Compound & Space group & System & Functional & Remark & Result \\
\hline
Ag$_2$PdSn & #6 & (100) in-plane biaxial strain of -1.5%, no out-of-plane cell relaxation & DFT-r2SCAN & - & near-Fermi-level density of states (DOS, window half-width ≈ 0.2 eV) 0.334 states/eV per atom; strain energy 6.614 meV per atom; avg. in-plane stress (+ = tension) -4.186 GPa \\
Sb$_2$SrZn$_2$ & #164 & - & DFT-r2SCAN & - & near-Fermi-level density of states (DOS, window half-width ≈ 0.2 eV) 0.016 states/eV per atom \\
Cl$_6$PRbSn$_2$ & #123 & under biaxial strain of +2.4% in the (100) plane & DFT-PBE & - & near-Fermi-level density of states (DOS, window half-width ≈ 0.2 eV) 1.447 states/eV per atom \\
C$_2$HfMoN$_2$Zr$_2$ & #8 & - & DFT-PBEsol & - & near-Fermi-level density of states (DOS, window half-width ≈ 0.2 eV) 0.509 states/eV per atom \\
AuGaSeTe & #187 & - & PBE+D3(BJ) & - & near-Fermi-level density of states (DOS, window half-width ≈ 0.2 eV) 0.374 states/eV per atom \\
CoIrO$_6$Sb$_2$ & #99 & - & DFT-r2SCAN & - & near-Fermi-level density of states (DOS, window half-width ≈ 0.2 eV) 0.543 states/eV per atom; near-E$_F$ spin polarization -68.92 %; maximum spin magnetic moment on a single atom 2.702 μB \\
GaBC & P-6m2 & on the lattice of AlBC & MS2 & - & near-Fermi-level density of states (DOS, window half-width ≈ 0.2 eV) 0.180 states/eV per atom; average Fermi velocity 11.19 10⁵ m/s \\
MoReSe$_4$ & #187 & - & DFT (LDA) & - & near-Fermi-level density of states (DOS, window half-width ≈ 0.2 eV) 0.561 states/eV per atom \\
palladium bismuth aluminum chloride Pd₃Bi₂AlCl₂ & I4̄m2, no. 119 & at 1 GPa & rev-vdW-DF2 & - & near-Fermi-level density of states (DOS, window half-width ≈ 0.2 eV) 0.313 states/eV per atom \\
CoAg & Pm-3m & - & DFT-PBEsol & - & near-Fermi-level density of states (DOS, window half-width ≈ 0.2 eV) 1.111 states/eV per atom; near-E$_F$ spin polarization -73.88 %; second-order elastic constant C$_{11}$ 146.7 GPa; second-order elastic constant C$_{12}$ 162.9 GPa; second-order elastic constant C$_{44}$ 123.4 GPa; maximum spin magnetic moment on a single atom 1.655 μB \\
Pb3WS6 & Fm-3m & - & DFT-PBE & doubtful & near-Fermi-level density of states (DOS, window half-width ≈ 0.2 eV) 0.268 states/eV per atom \\
NbS$_2$Te$_2$Zr & - & free-standing 2D crystal, in-plane strain: +2.4%, biaxial & r²SCAN+rVV10 & - & near-Fermi-level density of states (DOS, window half-width ≈ 0.2 eV) 0.585 states/eV per atom \\